We ran r²SCAN on N_O with an additional F near the a-SiO2/a-InGaZnO4 interface, model 2 (a-InGaZnO4 side of interface 1, d = 1.5 Å) (remark: one site in one model; not checked against measurements) and found that its binding energy (positive if bound) relative to a free F atom (charge -1 before and after) is 4.49 eV and its binding energy (positive if bound) relative to a free F atom (Fermi level at the CBM of amorphous InGaZnO4) is 3.99 eV.

When a Si dangling bond (backed by two Si and one O) with added F near the interface of Al-doped HfO2/SiO2 on Si(001) (depth 0.6 Å in the Si, upper (001) face against SiO2, interface 1) is calculated with r²SCAN (remark: one site in one model; the site was built around H, so may be tight; a lower structure may be missing; not checked against measurements), the binding energy (positive if bound) relative to a free F atom (charge 0 before and after) is 6.28 eV, the binding energy (positive if bound) relative to a free F atom (Fermi level at the VBM of Si) is 6.20 eV, the binding energy (positive if bound) relative to a free F atom (Fermi level at mid-gap of Si) is 6.28 eV and the binding energy (positive if bound) relative to a free F atom (Fermi level at the CBM of Si) is 6.28 eV.

When O vacancy with added F near the amorphous HfO2/amorphous InGaZnO4 interface (a-InGaZnO4 side of interface 2, d = 2.0 Å) is calculated with HISS (remark: one site in one model; a nearby site is lower; a lower state of another sort isn't counted; a lower structure may be missing; not checked against measurements), the binding energy (positive if bound) relative to a free F atom (Fermi level at the VBM of amorphous InGaZnO4) is 1.51 eV, the binding energy (positive if bound) relative to a free F atom (Fermi level at mid-gap of amorphous InGaZnO4) is 3.29 eV and the binding energy (positive if bound) relative to a free F atom (Fermi level at the CBM of amorphous InGaZnO4) is 5.06 eV.

We ran r²SCAN on an N dangling bond (backed by three Ga) with added F near the interface of Si3N4 on the polar faces of GaN (1.0 Å into the GaN from interface 2, the N face, (000-1), of GaN against Si3N4) (remark: one site in one model; the site was built around H, so may be tight; a lower structure may be missing; the passivant doesn't stay bonded at the defect; the defect moves or rebonds away from this site; its depth differs with its charge; not checked against measurements) and found that its binding energy (positive if bound) relative to a free F atom (charge -1 before and after) is 2.78 eV, its binding energy (positive if bound) relative to a free F atom (Fermi level at mid-gap of GaN) is 2.78 eV and its binding energy (positive if bound) relative to a free F atom (Fermi level at the CBM of GaN) is 3.73 eV.